DFT results

DFT-PBE run on Zr2BC(10-10) in #166, slab thickness = 3.9 Å finished: specific surface energy = 2.51 J m-2
DFT (LDA) run on Si2CGe(11-20) in #156, slab thickness = 3.5 Å (remark: doubtful: it includes the strain energy of another functional's geometry) finished: specific surface energy = 0.55 J m-2